{"formula": "In2Al3N5", "sg": "R3m", "case": "+1% biaxial strain in the (0001) plane", "xc": "PBEsol", "perpendicular strain ε_⊥ along the (0001) normal [%]": -0.481}
{"formula": "PtAu", "sg": "P4/mmm", "case": "-0.5% biaxial strain in the (110) plane", "xc": "PBEsol", "near-Fermi-level density of states (DOS, window half-width ≈ 0.2 eV) [states/eV per atom]": 0.837, "average band velocity magnitude at E_F [10⁵ m/s]": 4.842, "elastic strain energy [meV per atom]": 0.287, "⟨σ_∥⟩ (tension positive) [GPa]": -0.646}
{"formula": "VTaO₄", "sg": "Cmc2₁, no. 36", "xc": "PBEsol", "atomic volume [A^3/atom]": 11.4}
{"formula": "In4N3Cl3", "sg": "Cm", "case": "-1% biaxial strain in the (001) plane", "xc": "HSE06@PBE", "remark": "doubtful: the step to a band edge, which was taken from another method's bands, may not hold here", "computed min. direct gap [eV]": 0.669}
{"formula": "Mn₂ZnO₄", "sg": "I4₁/a, no. 88", "xc": "PBEsol", "remark": "not the ground state", "ΔE_f [eV/atom]": -1.60, "experimental value": "Mn2ZnO4 (hetaerolite, I41/amd): formation enthalpy -1337 kJ/mol, or -1.9796 eV/atom (298.15 K)"}
{"formula": "Sc₂InN₃", "sg": "C2/m, no. 12", "xc": "WC", "remark": "doubtful: it includes the strain energy of another functional's geometry", "energy per atom referenced to the Immm atomic arrangement [meV per atom]": -3.524}
{"formula": "LuAuGe", "sg": "P6₃mc, no. 186", "xc": "r²SCAN", "ΔE_f [eV/atom]": -0.83}
{"formula": "MnFe4Ni11", "sg": "Cm", "case": "+2.4% biaxial strain in the (010) plane, other dimensions held", "xc": "PBE", "⟨d_NN⟩ [Å]": 2.522, "shortest Mn–neighbor distance in the first coordination shell [Å]": 2.547, "longest Mn bond length in the first coordination shell [Å]": 2.638}
{"formula": "CdZnTe₂", "sg": "P3m1, no. 156", "case": "at 6 GPa", "xc": "r2SCAN+SOC", "computed energy band gap [eV]": 1.28}
{"formula": "CoSn2As2O10", "sg": "P21/c", "xc": "PBE+U", "ΔE_f [eV/atom]": -1.77}
{"formula": "La5LuO9", "sg": "R3", "xc": "MACE-MPA-0 (machine-learned potential)", "remark": "without LO-TO splitting", "maximum zone-center phonon frequency (no LO-TO splitting) [cm^-1]": 525}
{"formula": "YScP2", "sg": "P4/mmm", "xc": "MACE-MPA-0 (machine-learned potential)", "remark": "without LO-TO splitting", "maximum zone-center phonon frequency (no LO-TO splitting) [cm^-1]": 325}
{"formula": "rhombohedral silver bismuth selenide", "case": "(101̄0) in-plane biaxial strain of -0.8%", "xc": "PET-OMat-S (machine-learned potential)", "elastic strain energy [meV per atom]": 0.751, "⟨σ_∥⟩ (tension positive) [GPa]": -0.596}
{"formula": "FeZnTe₂", "sg": "P4̄m2, no. 115", "xc": "MACE-MPA-0 (machine-learned potential)", "bulk modulus B_0 [GPa]": 47}
{"formula": "LaYAl2O6", "sg": "R32", "case": "+0.75% biaxial strain in the (10-10) plane", "xc": "MACE-MPA-0 (machine-learned potential)", "atomic volume [A^3/atom]": 10.9}
{"formula": "Ag₂I₃", "sg": "R3̄c, no. 167", "xc": "PBE", "ΔE_f [eV/atom]": -0.30}